First-principles data

* K2PbMnV2O8 (P-3m1): HSE06 average volume per atom 15 Å^3/atom